Calculated properties

rev-vdW-DF2 gives OSiO* on Mo(321) a shortest bond from adsorbate O to surface Mo of 2.14 Å, a shortest bond from adsorbate Si to surface Mo of 2.42 Å and a longest O-Si bond length within the adsorbate of 1.69 Å.